Computed values

| Crystal | Symmetry | System | Functional | Remark | Total magnetic moment per atom [Bohr magnetons per atom] |
|---|---|---|---|---|---|
| Co12Ir3Pd | P-6m2 | - | DFT-PBEsol | - | 1.2 |
| MnP-type CrP | - | (0 0 1) surface plane, 5.9 Å film | DFT-PBE | - | 0.6 |
| α-NaFeO2 | R-3m | (11-20) surface, 4.6 Å film | DFT (r2SCAN) | not the ground state | 1.1 |
| Ti2AlGaO6 | R3 | - | vdW-DF2 | - | 0.2 |
| CrTiCN | R3m | - | DFT (r2SCAN) | not the ground state | 0.6 |
| FeNi3 | - | (111) film, about 8 Å thick, with Co for the outermost Ni | DFT (r2SCAN) | - | 1.7 |
| HfVO4 | Cmmm | (010) surface, 6.6 Å film | HSEsol | - | 0.2 |
| AlMnGe | - | (001) film, about 12 Å thick | DFT-PBE | - | 0.7 |
| Ni2Pd2PtFe | C2 | - | DFT (r2SCAN) | - | 1.0 |
| Fe3Ni2 | Immm | (001) surface, 20.0 Å film | vdW-DF-cx | - | 1.8 |
| SnVS4 | P2/m | sheet, 2 layers | DFT (LDA) | - | 0.1 |
| CuNi4Co | Cm | - | DFT-PBEsol | - | 0.7 |
| AlCo2Ti | P4/mmm | (1 1 0) surface plane, 8.3 Å film | DFT-PBE | - | 0.0 |
| CrGeTe2 | Pnnm | (1 0 0) surface plane, 10.2 Å film | DFT (LDA) | - | 1.0 |
| Co | Fm-3m | (110) surface, 5.0 Å film | DFT-PBEsol | - | 1.7 |
| VTiO4 | I-4m2 | - | MS2 | - | 0.2 |